Simulation summary

Calculations on trigonal InGaAlAs₃(11-20) surface in P3m1 (8.3 Å thick) with PBE yield a surface energy of 0.51 J m-2.

With PBE, we obtain for ε-titanium monoxide(10-10) surface (7.1 Å thick) (remark: doubtful: it includes the strain energy of another functional's geometry) a surface energy of 1.96 J m-2.

Calculations on the (110) surface plane of tetragonal NbAs₂ (niobium diarsenide) in I4/mmm (12.0 Å thick) with PET-OMat-S (machine-learned potential) yield a surface energy of 0.72 J m-2.

With PET-MAD-S 1.6 (machine-learned potential), we obtain for Zr₂AlC MAX phase(11-20) surface (4.9 Å thick) a surface energy of 2.18 J m-2.

Calculations on tetragonal TiNbN₂(001) surface in I4₁/amd (8.6 Å thick) with PBEsol yield a surface energy of 1.47 J m-2.

Calculations on hexagonal Zr₃C₂N(10-10) surface in P6₃22 (4.9 Å thick) with r²SCAN+SOC (remark: doubtful: it includes the strain energy of another functional's geometry) yield a surface energy of 2.89 J m-2.

With r²SCAN+rVV10, we obtain for the (001) surface of HfTa2C3 in Immm (4.8 Å film) (remark: doubtful: it includes the strain energy of another functional's geometry) a surface energy of 4.35 J m-2.

With LDA, we obtain for orthorhombic ordered Zr₀.₅Ti₀.₅Si(010) surface in Pmc2₁ (5.2 Å thick) (remark: doubtful: it includes the strain energy of another functional's geometry) a surface energy of 2.61 J m-2.

With PBE, we obtain for beta1-NiZn(110) surface (7.7 Å thick) a surface energy of 1.59 J m-2.

With r²SCAN, we obtain for monoclinic CoPdSi₂(001) surface in P2₁ (9.2 Å thick) (remark: doubtful: it includes the strain energy of another functional's geometry) a surface energy of 1.28 J m-2.

With PBEsol, we obtain for cubic IrCoAl₂(110) surface in Fm-3m (4.1 Å thick) a surface energy of 2.43 J m-2.

With EAM (force field), we obtain for cubic CoNi(001) surface in Fd-3m (3.5 Å thick) a surface energy of 2.03 J m-2.

With MACE-MPA-0 (machine-learned potential), we obtain for the (100) surface of MoGeSi in Pmn21 (10.1 Å film) a surface energy of 2.07 J m-2.

With SevenNet-0 (machine-learned potential), we obtain for monoclinic RuRh(001) surface in C2/m (8.2 Å thick) a surface energy of 2.22 J m-2.

With LDA, we obtain for o-zirconium ruthenium phosphide(010) surface (7.7 Å thick) (remark: doubtful: it includes the strain energy of another functional's geometry) a surface energy of 2.73 J m-2.

Calculations on the (101) surface of LaFe2P2 in I4/mmm (7.1 Å film) with PBEsol (remark: doubtful) yield a surface energy of 1.91 J m-2.

Calculations on ilmenite-type MnNiO₃(0001) surface (9.1 Å thick) with PET-OMat-S (machine-learned potential) (remark: not the ground state) yield a surface energy of 0.90 J m-2.

With LDA, we obtain for the (100) surface of CoCuSi2 in Pmn21 (5.1 Å film) (remark: doubtful: it includes the strain energy of another functional's geometry) a surface energy of 1.93 J m-2.

Calculations on the (111) surface plane of cubic Cs₂GeCl₆ (cesium hexachlorogermanate) in Fm-3m (11.4 Å thick) with LAK (remark: doubtful: it includes the strain energy of another functional's geometry) yield a surface energy of 0.10 J m-2.

With r²SCAN, we obtain for orthorhombic InAl₂P₃(100) surface in Imm2 (7.9 Å thick) a surface energy of 0.91 J m-2.

With PET-OMat-S (machine-learned potential), we obtain for orthorhombic HfTiN(100) surface in Pmn2₁ (6.2 Å thick) a surface energy of 2.25 J m-2.

With r²SCAN, we obtain for the (010) surface of InGaAlBSb4 in Cm (10.7 Å film) (remark: doubtful: it includes the strain energy of another functional's geometry) a surface energy of 0.34 J m-2.

With PET-OMAD-S (machine-learned potential), we obtain for the (110) surface of Li2ScAg2 in C2/m (3.5 Å film) a surface energy of 1.06 J m-2.

Calculations on the (010) surface of TiW in Cmmm (13.7 Å film) with PET-OMAD-S (machine-learned potential) yield a surface energy of 2.40 J m-2.

Calculations on rhombohedral ordered In₀.₈Ga₀.₂P₀.₂As₀.₈(11-20) surface in R3m (4.2 Å thick) with SevenNet-l3i5 (machine-learned potential) yield a surface energy of 0.39 J m-2.

Calculations on the (11-20) surface of RbLuOS in R3m (5.5 Å film) with MACE-MPA-0 (machine-learned potential) yield a surface energy of 0.50 J m-2.

Calculations on orthorhombic ordered Ba₃Si₀.₅Ge₀.₅I₂(010) surface in Fdd2 (10.7 Å thick) with PW91 (remark: doubtful: it includes the strain energy of another functional's geometry) yield a surface energy of 0.30 J m-2.

Calculations on C14 TaMn₂(10-10) surface (8.2 Å thick) with PET-OMat-S (machine-learned potential) yield a surface energy of 2.93 J m-2.

With MACE-MPA-0 (machine-learned potential), we obtain for the (110) surface of thortveitite-type In2Ge2O7 in C2/m (16.0 Å film) a surface energy of 0.75 J m-2.

Calculations on the (11-20) surface of GeSi4C in P3m1 (7.2 Å film) with LDA (remark: doubtful: it includes the strain energy of another functional's geometry) yield a surface energy of 1.06 J m-2.

With SevenNet-l3i5+D3(BJ) (machine-learned potential), we obtain for tetragonal Na₂HF(110) surface in P4/mmm (7.0 Å thick) a surface energy of 0.41 J m-2.

With revTPSS, we obtain for the (100) surface plane of tetragonal HfSiO₄ (hafnium silicate) in P-42₁m (6.7 Å thick) (remark: doubtful: it includes the strain energy of another functional's geometry) a surface energy of 0.80 J m-2.